When CdZn2HgTe4 [I-4] is calculated with DFT-HSE06, the computed band gap is 1.33 eV.
When a Cu4Zn3Al2(10-10) slab [P-3m1, #164] (3.6 Å film) is calculated with DFT-HSE06, the computed band gap is 0.00 eV.
When a wurtzite CdO(11-20) slab (5.4 Å film) is calculated with HSEsol, the computed band gap is 2.06 eV. As measured, bulk CdO (Fm-3m) has an optical gap of 2.3 eV (direct).
When a BaCaCdAs2(100) slab [Cmc21, #36] (8.8 Å film) is calculated with DFT-r2SCAN, the computed band gap is 1.03 eV.